First-principles data

At the HSE06 ΔSCF on r2SCAN+rVV10 geometries level, a surface Al atom (bonded to 5 O, and to O of the adsorbate; 1.9 Å below the adsorbate-free surface's top heavy atom) beside intact adsorbed acetone on am-Al₂O₃ with a surface OH concentration of 7.2 per nm² (coverage 0.90 per nm²) (remark: one small patch, and a learned potential made the glass; the surface is metastable, as it has a lower form; its calibration, in a metal, may not carry over) shows an Al 2p3/2 BE (vs. E_vac of the adsorbate-free surface, one-point calibration to experiment) of 79.87 eV.